Computed values

Q: What does MACE-MPA-0 (machine-learned potential) give for tetragonal Sc2PSb (space group P4/mmm)?
A: The bulk modulus K is 75 GPa.

Task: estimate the SevenNet-l3i5 (machine-learned potential) result for RbKTl2Ag4Te4 (space group C2/m).
Answer: bulk modulus K 20 GPa

Task: estimate the PBEsol result for tetragonal sodium zinc tin selenide (Na2ZnSnSe4) (space group I-42m).
Answer: bulk modulus K 33 GPa

Q: What does PBEsol give for orthorhombic molybdenum tungsten nitride (Mo2WN6) (space group C222)?
A: The bulk modulus K is 101 GPa.

Task: estimate the LDA result for rhombohedral Cd3GeI8 (space group R-3m).
Answer: bulk modulus K 19 GPa

Q: What does SevenNet-l3i5 (machine-learned potential) give for SrCu2Zn (space group R-3m)?
A: The bulk modulus K is 45 GPa.

Q: What does PET-OMAD-S (machine-learned potential) give for tetragonal intermetallic TaW2Mo5 (space group I4/mmm)?
A: The bulk modulus K is 259 GPa.

Q: What does MACE-MPA-0 (machine-learned potential) give for tetragonal gadolinium silver oxide (GdAgO) (space group P4/nmm)?
A: The bulk modulus K is 68 GPa.

Task: estimate the PET-OMAD-S (machine-learned potential) result for tetragonal InAsO4 (space group I41/a).
Answer: bulk modulus K 151 GPa

Q: What does PBEsol give for trigonal Cd2Mg2SSe3 (space group P3m1)?
A: The bulk modulus K is 52 GPa.

Q: What does MACE-MPA-0 (machine-learned potential) give for monoclinic intermetallic Hf2CrMn2Fe (space group C2/m)?
A: The bulk modulus K is 172 GPa.

Task: estimate the PBEsol result for orthorhombic barium aluminum silicide (Ba2AlSi) (space group Amm2).
Answer: bulk modulus K 27 GPa

Q: What does SevenNet-0 (machine-learned potential) give for Sr3InO (space group Pm-3m)?
A: The bulk modulus K is 48 GPa.

Q: What does PBEsol give for monoclinic intermetallic CaY3Pt4Mg2 (space group C2)?
A: The bulk modulus K is 98 GPa.

Q: What does PET-OMat-S (machine-learned potential) give for orthorhombic intermetallic Zr2PtAl3 (space group Cmmm)?
A: The bulk modulus K is 121 GPa.

Q: What does PBEsol give for NbW3Al4 (space group Pm)?
A: The bulk modulus K is 185 GPa.

Task: estimate the SevenNet-l3i5 (machine-learned potential) result for rhombohedral Ba4TeSe3 (space group R-3m).
Answer: bulk modulus K 32 GPa

Q: What does LDA give for tetragonal aluminum tin sulfide (Al2SnS) (space group I-42d)?
A: The bulk modulus K is 58 GPa.

Task: estimate the MACE-MPA-0 (machine-learned potential) result for Ba2CaAl (space group P4mm).
Answer: bulk modulus K 15 GPa

Q: What does PBEsol give for cubic scandium tin oxide (Sc6Sn2O) (space group Fm-3m)?
A: The bulk modulus K is 88 GPa.

Task: estimate the PBEsol result for AgCuC2 (space group C2/m).
Answer: bulk modulus K 160 GPa

Q: What does EAM (force field) give for tetragonal intermetallic Mg2Pt5Cu (space group I4/mmm)?
A: The bulk modulus K is 198 GPa.

Q: What does MACE-MPA-0 (machine-learned potential) give for monoclinic cadmium mercury zinc selenide (CdHgZnSe3) (space group Cc)?
A: The bulk modulus K is 44 GPa.

Task: estimate the MACE-MPA-0 (machine-learned potential) result for ScAgAl (space group P-6m2).
Answer: bulk modulus K 72 GPa